| formula | symmetry | system | method | mean screening shift of the Mg 2p3/2 core level [eV] |
|---|---|---|---|---|
| Mg1 Pt2 Ti1 | Fm-3m | element: Mg | r2SCAN meta-GGA | 0.49 |